DFT results

1. Rh in Fm-3m, no. 225, free-standing (111) nanofilm (thickness 1.1 nm), 5 atomic planes, ordered array of 8 H adatoms per nm² on the upper surface: PBEsol on rescaled r2SCAN geometries (remark: functionals differ widely on its moments) largest local magnetic moment on any atom 0.00 μB
2. Co in Fm-3m, no. 225, free-standing (111) nanofilm (thickness 1.4 nm), 7 monolayers: PBEsol largest local magnetic moment on any atom 1.70 μB, algebraically smallest magnetic moment on any atom (largest moment defined as positive) 1.60 μB, Σμ_i over all atoms in the 7-atom cell 11.47 μB